DFT-r2SCAN predicts that InSiTe3 (R-3, no. 148) (carriers: electrons, per-atom: 0.05) has a superconducting temperature with 0.05 electrons per atom in r2SCAN of 1.1 K, a superconducting temperature by anisotropic theory with 0.05 electrons per atom in r2SCAN of 1.2 K, an electron-phonon coupling λ with 0.05 electrons per atom in r2SCAN of 0.48 and a logarithmic mean energy of the phonons that couple with 0.05 electrons per atom in r2SCAN of 9.9 meV.